DFT results

MgCaSi2P4 (100) surface (No. 82), 15.8 Å film
functional: HSE06
valence band maximum below the vacuum level: 5.80 eV

Sc2InN3 (Cmcm), (001) surface, 9.1 Å film
functional: PBEsol
E_vac − E_CBM: 2.66 eV